At the MS2 level, ZnGaAlSe4 (space group I-4) shows a computed min. direct gap of 2.488 eV.
At the mBEEF level, Ca3Sc2O6 (space group I4/mmm) shows a computed min. direct gap of 3.613 eV.
At the DFT-PBEsol level, Ag4NiPtSe4 (space group Cm) shows a cell volume per atom of 19.1 Å3/atom.
At the HSE06+D3 level, C4H4O2 (space group P2_1) (+3% biaxial strain in the (001) plane) shows a longest C–X distance (X = first-shell neighbor) of 1.429 angstrom and a (001) out-of-plane strain of -2.733 %.
At the r²SCAN+rVV10 level, Ti3MoAl2 (space group P-3m1) (+1.5% uniaxial strain along [0001], other dimensions held) (remark: doubtful: the average over energy may be far from the value at the Fermi level itself, and can even change the other way) shows a DOS within ~0.2 eV of EF of 0.411 states/eV per atom.
According to AM05, ordered HfTe0.5Se0.5 (space group P-6m2) has an enthalpy of formation of -0.90 eV per atom.
According to DFT-HSE06, CaPb2Zr3O9 (space group Cmmm) (at 4.5 GPa) has a cell volume per atom of 13.8 Å3/atom.
At the OFR2 level, Fe5Co3B8 (space group Cm) shows a spin polarization P close to the Fermi level of -47.32 % and a max. atomic spin moment ms of 1.570 μB.
According to DFT-HSE06, RbMnVF6 (space group P312) (on the lattice of KMnVF6) (remark: doubtful: the cells may be in different spin or electronic states, so their differences needn't come from the stated change) has a computed electronic band gap of 1.01 eV.
At the mBEEF level, CsGeBiCl6 (space group P312) shows an electron band mass of 0.95 mₑ.
At the DFT-PBEsol level, ordered In0.5Al0.5Sb (space group R3m) (+2% biaxial strain in the (0001) plane) shows an energy relative to the unstrained structure of 7.649 meV atom⁻¹ and an average in-plane stress (tensile positive) of 1.872 GPa.
At the DFT (LDA) level, CaNiO (space group P4_2/mmc) (on the lattice of CaNiN) shows a net spin moment of 0.00 μ_B/atom.